r2SCAN+rVV10 shifted to the HSE06 gap run on AlP3Rb6 (P2_1/m, No. 11) finished: b-axis refractive index at 589 nm = 2.59, refractive index at 4° from [001] at a wavelength of 589 nm = 2.90, n(589 nm) nearly ⊥ bc = 3.15
r2SCAN shifted to the HSE06 gap run on Sn3O4 (tritin tetroxide) (P4_2/mbc, No. 135) finished: ordinary-ray index of refraction at a wavelength of 589 nm = 2.38, c-axis refractive index at 589 nm = 2.42